DFT results

DFT-PBEsol run on MgRh2 (space group Fd-3m) finished: bulk modulus B = 169 GPa
rVV10 run on Pt2S3 (space group R-3m), neutral vacant S site (Va(S)) (site 1 of 3), supercell of 30 atoms, under sulfur-rich conditions finished: E_form = 2.0 eV